bare C54-TiSi2(001), H2 adsorbed on a full inhibitor layer of aniline (bound by aniline → C6H6N* + H*; 4.5 per nm²), 1.57 nm² cell, gas at 10 Pa
functional: transition-state theory on optB88-vdW//r²SCAN+rVV10
remark: r2SCAN+rVV10 missed its lab check on layers' densities and losses; the slab has a lower form
log10 of the fractional coverage of physisorbed or chemisorbed intact molecules in equilibrium with the gas at 250 °C, not counting reactions: -9.6

native cobalt oxide, modelled as wurtzite CoO(0001) with 5.7 bridging OH/nm², reaction Si(nPr)(OMe)3 → Si(nPr)(OMe)2* + OMe* (Si(nPr)(OMe)3 = trimethoxy(propyl)silane), A = 1.40 nm², P = 10 Pa
functional: transition-state theory on HSE06-D3(BJ)//r²SCAN+rVV10
remark: r2SCAN+rVV10 missed its lab check on sticking probabilities; a higher saddle may lie on the way; a lower path may exist; includes a rearrangement of the surface; the product can fall back, so it assumes a further step that takes 1 s; with estimated vibrations
log10 of the net rate per site in s⁻¹ at 150 °C, ignoring competing reactions: 1.9
log10 of the net rate per site in s⁻¹ at 250 °C, ignoring competing reactions: 0.5
log10 of the net rate per site in s⁻¹ at 350 °C, ignoring competing reactions: -1.3
log10 of the net rate per site in s⁻¹ at 450 °C, ignoring competing reactions: -3.6

OH-terminated amorphous HfO2 (6.7 OH nm⁻²), (cyclopentadienyl)trimethoxohafnium adsorbed on a full inhibitor layer of (dimethylamino)trimethylsilane (bound by SiMe3(NMe2) + H* → SiC3H9* + C2H7N; 2.5 per nm²), less one molecule per cell,, A = 1.19 nm², P = 10 Pa
functional: transition-state theory on optB88-vdW//r²SCAN+rVV10
remark: not checked against measurements; one patch of a glass that a learned potential made; with estimated vibrations
log10 of the fractional coverage of physisorbed or chemisorbed intact molecules in equilibrium with the gas at 250 °C, not counting reactions: -3.7

bare molybdenum(110), H2 adsorbed on a full inhibitor layer of HCOOH (bound by HCOOH → CHO2* + ½ H2; 7.2 per nm²), A = 1.54 nm², P = 10 Pa
functional: transition-state theory on optB88-vdW//r²SCAN+rVV10
remark: r2SCAN+rVV10 missed its lab check on layers' densities and losses
log10 of the fractional coverage of physisorbed or chemisorbed intact molecules in equilibrium with the gas at 250 °C, not counting reactions: -7.6

pristine TiN(100), reaction [C6H5O3P]H* + MoCl5 → [C6H5O3P]MoCl4* + HCl at a full inhibitor layer of phenylphosphonic acid (bound by PhPO3H2 → PC6H6O3* + ½ H2; 4.5 per nm²), A = 1.78 nm² per cell
functional: rev-vdW-DF2//r²SCAN+rVV10
remark: not checked against measurements; from a constrained structure, not a true saddle; the adsorbed precursor is ionized, so this holds only at about one per cell
activation barrier from the adsorbed state: 3.61 eV

Mo native oxide, modeled as a-MoO3 with 4.1 OH/nm², reaction MoCl5 → MoCl4* + Cl* at a full inhibitor layer of bis(dimethylamino)dimethylsilane (bound by SiMe2(NMe2)2 + H* → SiC4H12N* + C2H7N; 2.0 per nm²), A = 1.46 nm², P = 10 Pa
functional: transition-state theory on r²SCAN+rVV10
remark: not checked against measurements; a product has no bond to the surface, and might desorb; a structure isn't fully relaxed; a surface atom is drawn up, over an unknown barrier; an unconfirmed saddle; one patch of a glass that a learned potential made; the product can fall back, so it assumes a further step that takes 1 s; with estimated vibrations
log10 of the net rate per site in s⁻¹ at 250 °C, ignoring competing reactions: -1.2
log10 of the net rate per site in s⁻¹ at 400 °C, ignoring competing reactions: -4.2
log10 of the net rate per site in s⁻¹ at 550 °C, ignoring competing reactions: -6.0

bare copper(100), reaction Hf(NMe2)4 → Hf(NMe2)3* + NMe2* (Hf(NMe2)4 = tetrakis(dimethylamido)hafnium) at a full inhibitor layer of butanethiol (bound by BuSH → C4H9S* + ½ H2; 5.9 per nm²), A = 1.01 nm², P = 10 Pa
functional: transition-state theory on optB88-vdW//r²SCAN+rVV10
remark: not checked against measurements; a surface atom is drawn up, over an unknown barrier; from a constrained structure, not a true saddle; its electronic state is in doubt; the final products' energy is unknown; with estimated vibrations
log10 of the net rate per site in s⁻¹ at 150 °C, ignoring competing reactions: -38.8
log10 of the net rate per site in s⁻¹ at 250 °C, ignoring competing reactions: -32.4
log10 of the net rate per site in s⁻¹ at 350 °C, ignoring competing reactions: -28.1

Si0.5Ge0.5(100)-(2×1):H (1 H per dimer atom), tetrakis(ethylmethylamido)hafnium adsorbed, A = 1.22 nm², P = 10 Pa
functional: transition-state theory on optB88-vdW//r²SCAN+rVV10
remark: not checked against measurements; crowded by its periodic images; one random arrangement of the alloy
log10 of the fractional coverage of physisorbed or chemisorbed intact molecules in equilibrium with the gas at 250 °C, not counting reactions: -5.7

clean NiSi(010) (Pnma setting, b the shortest axis), reaction Hf(NEtMe)4 → HfC9H24N3* + C3H8N* (Hf(NEtMe)4 = tetrakis(ethylmethylamido)hafnium), A = 2.26 nm² per cell
functional: rev-vdW-DF2//r²SCAN+rVV10
remark: r2SCAN+rVV10 missed its lab check on barriers; the slab has a lower form
activation barrier from the adsorbed state: 0.18 eV
E_TS − E(separated reactants): -2.36 eV

bare ruthenium(0001), reaction Ru(tmm)(CO)3 → C7H5O3Ru* + H* (by C-H scission; Ru(tmm)(CO)3 = tricarbonyl(trimethylenemethane)ruthenium) at a full inhibitor layer of imidazole (bound by imidazole → C3H3N2* + ½ H2; 4.4 per nm²), A = 1.57 nm², P = 10 Pa
functional: transition-state theory on rev-vdW-DF2//r²SCAN+rVV10
remark: not checked against measurements; from a constrained structure, not a true saddle; the inhibitors move aside, over an unknown barrier; the top may be a constrained point on the way into the layer; with estimated vibrations
log10 of the first-order rate constant for reaction of the adsorbed species, in s⁻¹, at 250 °C: 0.8
log10 of the back-reaction rate constant in s⁻¹ at 250 °C: 5.7
log10 of the reaction probability at 250 °C: -12.2

OH-terminated amorphous SiO2 (4.1 OH nm⁻²), reaction O-H* + RuCpEt(CO)2 → O-RuEt(CO)2* + CpH (RuCpEt(CO)2 = dicarbonyl(cyclopentadienyl)(ethyl)ruthenium) at a full inhibitor layer of acetic acid (bound by AcOH + OH* → C2H3O2* + H2O; 3.4 per nm²), A = 1.45 nm² per cell
functional: optB88-vdW//r²SCAN+rVV10
remark: not checked against measurements; one patch of a glass that a learned potential made; the slab has a lower form
E_TS − E(separated reactants): 1.52 eV
activation barrier from the adsorbed state: 2.47 eV
ΔE_TS, inhibited minus uninhibited surface, each at its best site: 1.39 eV
E(adsorbed products) − E(separated reactants): 0.44 eV
ΔE_rxn (separated reactants → separated products): 0.68 eV

bare tungsten(110), methoxo(methyl)bis(methylcyclopentadienyl)hafnium adsorbed on a full inhibitor layer of aniline (bound by aniline → C6H6N* + ½ H2; 2.7 per nm²), less one molecule per cell,, A = 1.48 nm² per cell
functional: rev-vdW-DF2//r²SCAN+rVV10
remark: not checked against measurements
molecular adsorption energy (negative if bound): -1.02 eV

amorphous Ta2O5 with 4.7 OH per nm², carrying the product of Ru(PhEt)(Et-chd) → RuC8H12* + C8H10* (and then C8H10 leaves to the gas), reaction Ru(Et-chd)* + H2 → Ru(H2)* + Et-chd (with the co-reactant's H-H bond parted), A = 1.27 nm², P = 10 Pa
functional: transition-state theory on optB88-vdW//r²SCAN+rVV10
remark: not checked against measurements; a barrierless path may exist; a higher saddle may lie on the way; a lower path may exist; one patch of a glass that a learned potential made; the precursor's own reaction is doubtful; the slab has a lower form
log10 of the reaction probability at 250 °C: -14.3

bare iridium(111), Mo(CO)6 adsorbed, A = 1.02 nm² per cell
functional: RPBE//r²SCAN+rVV10
remark: not checked against measurements
molecular adsorption energy (negative if bound): 0.46 eV

bare platinum(111), reaction C2H3O2* → CH3* + CO2 at a full inhibitor layer of acetic acid (bound by AcOH → C2H3O2* + ½ H2; 7.2 per nm²), A = 1.67 nm² per cell
functional: transition-state theory on rev-vdW-DF2//r²SCAN+rVV10
remark: r2SCAN+rVV10 missed its lab check on layers' densities and losses; a higher saddle may lie on the way
forward activation energy from the Arrhenius equation at 250 °C: 2.37 eV
decadic logarithm of the rate constant for the forward step in s⁻¹ at 250 °C: -9.4
log10 of the back-reaction rate constant in s⁻¹ at 250 °C: -10.0

OH-terminated amorphous InGaZnO4 (6.9 OH nm⁻²), (cyclopentadienyl)tris(dimethylamido)hafnium adsorbed, A = 1.16 nm² per cell
functional: r²SCAN+rVV10
remark: one patch of a glass that a learned potential made; the slab has a lower form
change in the surface-normal dipole moment per cell on adsorption, positive if its positive end is on the vacuum side: 0.34 e Å
zero-point energy correction to the adsorption energy: 0.12 eV
ΔS_ads (harmonic, 250 °C, 1 bar): -287 J/(mol K)

bare cubic TaN(100), distorted, reaction HfCp(OMe)3 → C8H13HfO3* + H* (by C-H scission, with the H going to the surface's N; HfCp(OMe)3 = (cyclopentadienyl)trimethoxohafnium), 1.54 nm² cell
functional: r²SCAN+rVV10
remark: the ideal slab's distortion is peculiar to this cell
Bader net atomic charge of the reacting Ta at the saddle point: 1.74 e
Bader net atomic charge of the reacting N at the saddle point: -1.74 e
Bader net atomic charge of the reacting C at the saddle point: -0.57 e
Bader net atomic charge of the reacting H at the saddle point: 0.35 e

amorphous Si3N4 with 4.3 NH2 and 4.3 NH per 100 Å² of surface, reaction N-H* + Cu(hfac)2 → N-Cu(hfac)* + Hhfac (Cu(hfac)2 = bis(hexafluoroacetylacetonato)copper), A = 2.33 nm² per cell
functional: r²SCAN+rVV10
remark: an unconfirmed saddle; one patch of a glass that a learned potential made; the saddle may be that of another motion; the slab has a lower form
H–O separation at the saddle point for the bond that forms: 1.03 angstrom
Cu–N separation at the saddle point for the bond that forms: 1.82 angstrom
d_TS(N–H) of the bond cleaved in the reaction: 1.67 angstrom
shorter of the two scissile copper–oxygen bond distances at the transition state: 2.52 angstrom
copper–oxygen distance in the transition state for the longer of the two such bonds broken in the reaction: 3.11 angstrom
lower bound for the imaginary normal-mode frequency of the first-order saddle point: 57 cm⁻¹